MgZn7Se8 (F-43m), Cl on Se's site, an ordered alloy, on the 16e site with 3 Zn + 1 Mg neighbours at a mean 2.47 Å by r²SCAN => chlorine Bader net charge at a total defect charge of +1 -0.77 e
Si, Se-Ni pair (Se_{Si}–Ni_{i}), charge +1, spin 1/2, about Cs symmetry, nucleus: Ni with 5 Si at 2.31 to 2.41 Å and 1 Se at 2.43 Å, part of the defect, 4.6 Å from the atom with the most spin by DD-PBE0 on HSE06 geometries (remark: probably depends on the cell's size) => N↑ − N↓ in the atom's Voronoi cell 0.077 electrons